DFT results

## orthorhombic PbClBr(010) slab in Pnma, #62, 9.1 Å film
DFT (r2SCAN) results
mean NN distance: 2.808 Å
vertical distance between the film's topmost and bottommost nuclei: 7.865 Å
shortest nearest-neighbor distance: 2.698 Å

## AgCd2AlS4 in I-42m
DFT (PBEsol) results
remark: doubtful
static dielectric constant ε_0: 9